DFT results

H-transfer step from adsorbed CH3N(C)CH2C(CH3)O to the Ni(111) surface, CH3N(C)CH2C(CH3)O* → CH3N(C)CH2C(CH2)O* + H* / rev-vdW-DF2 (remark: this method missed its lab check) / reaction barrier measured from the adsorbed reactant 0.52 eV
surface reaction TaBr5* → TaBr4* + Br* over Al-terminated Al3Ta(110) with a preadsorbed Br density of 7.2 per nm², simulation cell of 1.4 nm² in the surface plane / rev-vdW-DF2 (remark: this method missed its lab check on clean surfaces' barriers; the surface itself rearranges; the layer has a lower arrangement that the search missed; the layer rearranges into a higher form than its reference, and a lower one may exist; may include a further rebuilding of the surface; only an estimate, as no saddle converged) / reaction barrier measured from the adsorbed reactant 0.94 eV